Computed values

crystal & space group & system & method & remark & result \\
\hline
CoNiSi$_{4}$ & #12 & (001) facet, thickness t = 12.9 Å & GGA-PBE & - & density of states N(E) averaged over approximately E$_{F}$ ± 0.2 eV 0.367 states/eV per atom \\
fluorite-type CoSi$_{2}$ & - & (110) facet, thickness t = 9.4 Å & GGA-PBE & - & density of states N(E) averaged over approximately E$_{F}$ ± 0.2 eV 0.539 states/eV per atom \\
TiNiSi2 & Pmmn & (100) surface, 9.6 Å film & DFT-LDA & - & density of states N(E) averaged over approximately E$_{F}$ ± 0.2 eV 0.593 states/eV per atom \\
CeAgCuGe2 & I-4m2 & - & GGA-PBEsol & - & density of states N(E) averaged over approximately E$_{F}$ ± 0.2 eV 1.462 states/eV per atom; spin polarisation near the Fermi level 77.86 %; largest single-site spin moment (m$_{max}$) 0.675 μ_B \\
ordered W$_{0.5}$Mo$_{0.5}$ & #65 & (010) facet, thickness t = 8.9 Å & GGA-PBEsol & - & density of states N(E) averaged over approximately E$_{F}$ ± 0.2 eV 0.811 states/eV per atom \\
TiSi & - & film with its surfaces parallel to the (010) planes, around 8 angstroms thick, outermost titanium swapped out for zirconium & r²SCAN & - & density of states N(E) averaged over approximately E$_{F}$ ± 0.2 eV 0.601 states/eV per atom \\
FeCoB$_{2}$ & #31 & - & GGA-PBEsol & - & density of states N(E) averaged over approximately E$_{F}$ ± 0.2 eV 0.615 states/eV per atom; spin polarisation near the Fermi level -66.60 %; largest single-site spin moment (m$_{max}$) 1.214 μ_B \\
CoCuAl & #216 & (110) facet, thickness t = 5.9 Å & GGA-PBE & doubtful & density of states N(E) averaged over approximately E$_{F}$ ± 0.2 eV 0.833 states/eV per atom; spin polarisation near the Fermi level -33.86 %; largest single-site spin moment (m$_{max}$) 1.451 μ_B \\
β-MgPd$_{3}$ & #221 & (111) facet, thickness t = 9.0 Å & WC & - & density of states N(E) averaged over approximately E$_{F}$ ± 0.2 eV 0.911 states/eV per atom \\
BiPd & #194 & (10$\bar{1}$0) facet, thickness t = 11.1 Å & PW91 & doubtful & density of states N(E) averaged over approximately E$_{F}$ ± 0.2 eV 0.652 states/eV per atom \\
Ni$_{2}$Au & #12 & - & GGA-PBEsol & - & density of states N(E) averaged over approximately E$_{F}$ ± 0.2 eV 1.556 states/eV per atom; spin polarisation near the Fermi level -74.43 %; largest single-site spin moment (m$_{max}$) 0.663 μ_B \\
ordered TaAs$_{0.5}$P$_{0.5}$ & #187 & (11$\bar{2}$0) facet, thickness t = 6.6 Å & revPBE & doubtful & density of states N(E) averaged over approximately E$_{F}$ ± 0.2 eV 0.227 states/eV per atom \\
RuCo$_{3}$Ni$_{2}$ & #47 & - & r²SCAN & - & density of states N(E) averaged over approximately E$_{F}$ ± 0.2 eV 1.055 states/eV per atom; spin polarisation near the Fermi level -45.67 %; largest single-site spin moment (m$_{max}$) 1.958 μ_B \\
ZrTa$_{2}$C$_{3}$ & #71 & (001) facet, thickness t = 9.6 Å & AM05 & - & density of states N(E) averaged over approximately E$_{F}$ ± 0.2 eV 0.338 states/eV per atom \\
SiC & #194 & (10$\bar{1}$0) facet, thickness t = 12.4 Å & GGA-PBE & - & density of states N(E) averaged over approximately E$_{F}$ ± 0.2 eV 0.356 states/eV per atom \\
orthorhombic Mo$_{2}$NiB$_{2}$ & - & - & DFT-LDA & - & density of states N(E) averaged over approximately E$_{F}$ ± 0.2 eV 0.365 states/eV per atom \\
ZrMoN2 & P-6m2 & (11-20) surface, 4.4 Å film & GGA-PBEsol & - & density of states N(E) averaged over approximately E$_{F}$ ± 0.2 eV 0.751 states/eV per atom \\
MoC & F-43m & - & GGA-PBE & - & density of states N(E) averaged over approximately E$_{F}$ ± 0.2 eV 0.610 states/eV per atom; average Fermi velocity 3.873 10⁵ m/s \\
CuO & #131 & (101) facet, thickness t = 12.8 Å & PW91 & - & density of states N(E) averaged over approximately E$_{F}$ ± 0.2 eV 0.601 states/eV per atom \\
InBi & - & film with its surfaces parallel to the (100) planes, around 12 angstroms thick, outermost bismuth swapped out for arsenic & GGA-PBEsol & doubtful & density of states N(E) averaged over approximately E$_{F}$ ± 0.2 eV 0.275 states/eV per atom \\
NiAs2 & Fm-3m & (111) surface, 10.2 Å film & GGA-PBE & - & density of states N(E) averaged over approximately E$_{F}$ ± 0.2 eV 0.454 states/eV per atom \\
CoNiGeSi & #25 & - & r²SCAN & - & density of states N(E) averaged over approximately E$_{F}$ ± 0.2 eV 0.499 states/eV per atom; average Fermi velocity 3.246 10⁵ m/s \\
ordered MoS$_{0.75}$Te$_{1.25}$ & #6 & 2D sheet, number of layers: 1 & r2SCAN+rVV10 & - & density of states N(E) averaged over approximately E$_{F}$ ± 0.2 eV 0.239 states/eV per atom \\
rock-salt YSb & - & (001) facet, thickness t = 12.2 Å & revPBE & - & density of states N(E) averaged over approximately E$_{F}$ ± 0.2 eV 0.137 states/eV per atom \\
VWCN & #160 & - & r²SCAN & - & density of states N(E) averaged over approximately E$_{F}$ ± 0.2 eV 0.438 states/eV per atom; average Fermi velocity 4.536 10⁵ m/s \\
fcc Ir & Fm-3m & (110) surface, 4.1 Å film & r²SCAN & doubtful & density of states N(E) averaged over approximately E$_{F}$ ± 0.2 eV 1.647 states/eV per atom \\
WP & - & film with its surfaces parallel to the (100) planes, around 9 angstroms thick, outermost phosphorus swapped out for antimony & PW91 & - & density of states N(E) averaged over approximately E$_{F}$ ± 0.2 eV 0.631 states/eV per atom \\
Pt$_{5}$PdSi$_{3}$ & #5 & (100) facet, thickness t = 6.1 Å & r²SCAN & - & density of states N(E) averaged over approximately E$_{F}$ ± 0.2 eV 0.270 states/eV per atom \\
ordered WGe$_{0.5}$Si$_{1.5}$ & #38 & - & GGA-PBE & doubtful & density of states N(E) averaged over approximately E$_{F}$ ± 0.2 eV 0.118 states/eV per atom \\
CrB-type CaSi & #63 & (001) facet, thickness t = 9.7 Å & GGA-PBEsol & doubtful & density of states N(E) averaged over approximately E$_{F}$ ± 0.2 eV 0.255 states/eV per atom \\
γ-TiAl & - & (101) facet, thickness t = 4.6 Å & r²SCAN & - & density of states N(E) averaged over approximately E$_{F}$ ± 0.2 eV 1.410 states/eV per atom \\
epsilon-FeSi-type NiSi & - & (110) facet, thickness t = 9.6 Å & AM05 & - & density of states N(E) averaged over approximately E$_{F}$ ± 0.2 eV 0.406 states/eV per atom \\